Q: What does ωB97X-D3(BJ) give for gaseous Y(OH)(OiPr)2⁺ (doublet, cation of: hydroxodiisopropoxoyttrium)?
A: The zero-point energy correction is 5.652 eV.

Q: What does ωB97X-D3(BJ) give for gaseous Co(C2Me2)(CO)2(NO)⁺ (doublet, cation of: (2-butyne)dicarbonyl(nitrosyl)cobalt)?
A: The zero-point energy correction is 2.962 eV.